ωB97M-V//ωB97X-D3(BJ) run on gas-phase fragmentation of the InH3(C2H4)⁻ anion to InH2(C2H4)⁻ and atomic hydrogen (remark: not checked against measurements) finished: dissociation energy at 0 K = 2.42 eV
ωB97M-V//ωB97X-D3(BJ) run on gas-phase dissociation Fe(OH)(Me-amd)⁻ (rearranged) → Fe(Me-amd) + OH⁻, Me-amd: N,N'-dimethylacetamidinato (remark: not checked against measurements; a ground state's spin is unsure) finished: dissociation energy at 0 K = 3.36 eV
ωB97M-V//ωB97X-D3(BJ) run on the gas-phase dissociation GaBr3(NCMe)⁻ (in loosely held pieces) → GaBr3⁻ + MeCN, NCMe: acetonitrile (remark: not checked against measurements) finished: dissociation energy at 0 K = 0.49 eV
ωB97M-V//ωB97X-D3(BJ) run on gas-phase dissociation BH3(NMe3)⁺ → BH3 + NMe3⁺ (remark: not checked against measurements) finished: dissociation energy at 0 K = 0.50 eV
ωB97M-V//ωB97X-D3(BJ) run on dissociation of gaseous In(SiH3)3⁻ into In(SiH3)2 and SiH3⁻ (remark: not checked against measurements) finished: dissociation energy at 0 K = 2.64 eV
ωB97M-V//ωB97X-D3(BJ) run on gas-phase dissociation of the loosely bound SO(OH)2⁻ complex into SO(OH)⁻ and OH, parent molecule: sulfurous acid (remark: not checked against measurements) finished: dissociation energy at 0 K = 3.99 eV
ωB97M-V//ωB97X-D3(BJ) run on the gas-phase dissociation PHEt⁻ → PEt⁻ + H (remark: not checked against measurements) finished: dissociation energy at 0 K = 3.47 eV
ωB97M-V//ωB97X-D3(BJ) run on formation of the I⁺ fragment ion from gaseous SiFCl2I⁺ by neutral loss of SiFCl2 (remark: not checked against measurements) finished: dissociation energy at 0 K = 3.66 eV
ωB97M-V//ωB97X-D3(BJ) run on the gas-phase dissociation HfMeF3⁺ → HfMeF2 + F⁺ (remark: not checked against measurements) finished: dissociation energy at 0 K = 14.52 eV
ωB97M-V//ωB97X-D3(BJ) run on gas-phase fragmentation of the YH2⁻ anion to YH⁻ and atomic hydrogen (remark: not checked against measurements) finished: dissociation energy at 0 K = 3.20 eV
ωB97M-V//ωB97X-D3(BJ) run on the gas-phase dissociation AsCl2(NEt2)⁺ → AsCl(NEt2) + Cl⁺ (remark: not checked against measurements; the ion is at best metastable) finished: dissociation energy at 0 K = 8.08 eV
ωB97M-V//ωB97X-D3(BJ) run on gas-phase dissociation GeMe(OH)⁺ → Ge(OH)⁺ + CH3 (remark: not checked against measurements) finished: dissociation energy at 0 K = 1.12 eV
ωB97M-V//ωB97X-D3(BJ) run on bond cleavage in isolated SiOF(OH)⁻ giving SiOF⁻ + OH (remark: not checked against measurements) finished: dissociation energy at 0 K = 3.30 eV
ωB97M-V//ωB97X-D3(BJ) run on gas-phase dissociation Pt(CO)2(NCMe)⁺ → Pt(CO)(NCMe)⁺ + CO, NCMe: acetonitrile (remark: not checked against measurements; far from the other functionals) finished: dissociation energy at 0 K = 1.02 eV
ωB97M-V//ωB97X-D3(BJ) run on the gas-phase dissociation Hf(OiPr)⁺ → Hf⁺ + OiPr (remark: not checked against measurements; spin-contaminated; an atom's spin-orbit lowering may be too small) finished: dissociation energy at 0 K = 5.77 eV
ωB97M-V//ωB97X-D3(BJ) run on formation of the Br⁺ fragment ion from gaseous BClBr2⁺ by neutral loss of BClBr (remark: not checked against measurements) finished: dissociation energy at 0 K = 5.54 eV
ωB97M-V//ωB97X-D3(BJ) run on the gas-phase dissociation CF3CO⁺ → CF3C⁺ (rearranged) + O, parent molecule: trifluoroacetyl radical (remark: not checked against measurements) finished: dissociation energy at 0 K = 7.88 eV
ωB97M-V//ωB97X-D3(BJ) run on gas-phase dissociation In(MeCp)⁺ → In + MeCp⁺ (remark: not checked against measurements; a structure keeps a stray imaginary mode; a ground state's spin is unsure) finished: dissociation energy at 0 K = 3.55 eV
ωB97M-V//ωB97X-D3(BJ) run on the gas-phase dissociation TiF2(NMe2)2⁺ → TiF2(NMe2)⁺ + NMe2 (remark: not checked against measurements) finished: dissociation energy at 0 K = 2.90 eV
ωB97M-V//ωB97X-D3(BJ) run on the gas-phase dissociation SiMeF⁻ → SiF⁻ + CH3 (remark: not checked against measurements) finished: dissociation energy at 0 K = 2.81 eV
ωB97M-V//ωB97X-D3(BJ) run on the gas-phase dissociation TeHPh⁻ → TeH⁻ + Ph (remark: not checked against measurements; the ion is at best metastable) finished: dissociation energy at 0 K = 0.54 eV
ωB97M-V//ωB97X-D3(BJ) run on dissociation of gas-phase SbO2F⁺ into SbO2⁺ and F (remark: not checked against measurements; unsure, as CCSD(T) disagrees; a ground state's spin is unsure) finished: dissociation energy at 0 K = 2.13 eV
ωB97M-V//ωB97X-D3(BJ) run on the gas-phase dissociation MoCpCl2⁻ → MoCpCl + Cl⁻ (remark: not checked against measurements) finished: dissociation energy at 0 K = 2.10 eV
ωB97M-V//ωB97X-D3(BJ) run on formation of the F⁺ fragment ion from gaseous FeF2⁺ by neutral loss of FeF (remark: not checked against measurements; a ground state's spin is unsure) finished: dissociation energy at 0 K = 12.28 eV